Simulation summary

Stillinger-Weber (force field) run on ordered WTe₀.₅Se₁.₅, atomically thin sheet finished: minimum optical phonon frequency ω_min at the Γ point (imaginary modes negative) = 106.6 cm^-1
MACE-MPA-0 (machine-learned potential) run on ordered Al₀.₅In₀.₅N (R-3m, no. 166) finished: minimum optical phonon frequency ω_min at the Γ point (imaginary modes negative) = 155.9 cm^-1
PET-MAD-S 1.6 (machine-learned potential) run on GaIn₂N₄Sc (P3m1, no. 156) finished: minimum optical phonon frequency ω_min at the Γ point (imaginary modes negative) = 66.88 cm^-1
DFT (r2SCAN) run on ordered In₀.₇₅Al₀.₂₅P (P-43m, no. 215), under biaxial strain of +2.4% in the (001) plane finished: minimum optical phonon frequency ω_min at the Γ point (imaginary modes negative) = 71.64 cm^-1, average electronic part of the relative permittivity = 9.111
CHGNet 0.3.0 (machine-learned potential) run on CoNiSi₄ (P4/mmm, no. 123), at p = 3 GPa finished: minimum optical phonon frequency ω_min at the Γ point (imaginary modes negative) = -127.5 cm^-1
SevenNet-0+D3(BJ) (machine-learned potential) run on Hf₃S₄Se₂ (P-3m1, no. 164) finished: minimum optical phonon frequency ω_min at the Γ point (imaginary modes negative) = 22.03 cm^-1
MACE-MPA-0+D3(BJ) (machine-learned potential) run on ordered In₀.₇₅Ga₀.₂₅P (P-4m2, no. 115), under biaxial strain of -1.6% in the (001) plane finished: minimum optical phonon frequency ω_min at the Γ point (imaginary modes negative) = 58.44 cm^-1
DFT (PBE) run on O₉Pb₃SnTi₂ (Cm, no. 8) finished: minimum optical phonon frequency ω_min at the Γ point (imaginary modes negative) = 39.70 cm^-1